{"formula": "O/Sc(1 ML)/Hf(0001)", "xc": "BEEF-vdW (VASP, free layers: 2, k points: 12, layers: 4)", "remark": "may be unconverged", "change in work function at 1/4 ML [eV]": -0.09}
{"formula": "chemisorbed O on 1 ML Co/Rh(111) strained by -4%", "xc": "r2SCAN (our DFT code, free layers: 2, k points: 12, layers: 6)", "remark": "may be unconverged", "change in work function at 1/4 ML [eV]": 0.42}